Simulation summary

PBEsol run on V4In2CN in P-3m1, B atom occupying a N lattice site, sublattice concentration 1/4 finished: electronic DOS in a window of about ±0.4 eV centered on the Fermi energy = 0.719 states/eV per atom
r²SCAN run on HfNb4MoN6 in R3, C atom occupying a N lattice site (site 1 of 2), sublattice concentration 1/24 finished: electronic DOS in a window of about ±0.4 eV centered on the Fermi energy = 0.221 states/eV per atom
r²SCAN run on Ba2PtCuSb2 in P-6m2, neutral Sb vacancy (next to 3 Cu), 24-atom cell finished: electronic DOS in a window of about ±0.4 eV centered on the Fermi energy = 0.299 states/eV per atom
PBEsol run on Fr2KAgF6 in Fm-3m, neutral F self-interstitial, periodic cell with 30 atoms finished: electronic DOS in a window of about ±0.4 eV centered on the Fermi energy = 0.684 states/eV per atom